Calculated properties

formula  symmetry  method  result
PbCl4  I-43m  DFT-PBE  formation enthalpy -0.66 eV/atom
orthorhombic Pd5SrGe3  No. 63  DFT (r2SCAN)  formation enthalpy -0.63 eV/atom
K2FeCuSb2  P-4m2  DFT (r2SCAN)  mean atomic volume 27.3 Å³/atom
tetragonal CrSrCsF5  No. 139  r2SCAN+U+rVV10  maximum atomic magnetic moment μ_max 2.81 μ_B; magnetisation μ0M 0.00 T; E(lowest non-FM order) − E(FM) -100 meV per magnetic atom
CaBi2O4Br  P4/mmm  DFT (r2SCAN)  formation enthalpy -1.67 eV/atom
monoclinic Fe2Ca2NaO5  No. 5  r2SCAN+U  mean atomic volume 11.7 Å³/atom
rhombohedral Cs4Sb2Br3Cl9  No. 160  HSEsol  calculated E_gap 0.00 eV
monoclinic SbPO4  No. 11  DFT (r2SCAN)  calculated Eg^dir 5.09 eV